BaYF5 (P2_1/m)
functional: r²SCAN
r²SCAN bandgap excluding SOC: 7.47 eV

K2BaCu(NO2)6 (Fmmm)
functional: r²SCAN
n-type DOS effective mass: 3.0 m_0
conduction band effective density of states N_c at room temperature: 1.3e+20 cm^-3
energy offset of the next same-spin conduction band: 0.86 eV
opposite-spin CB edge relative to the overall CB minimum: 0.81 eV
hole mass: 3.7 m_0
m*_DOS,h: 8.5 m_0

SrLa2Ir (R3m)
functional: r²SCAN
formation energy: -0.51 eV atom⁻¹

ScMgPt2 (Fm-3m)
functional: r²SCAN
formation energy: -1.13 eV atom⁻¹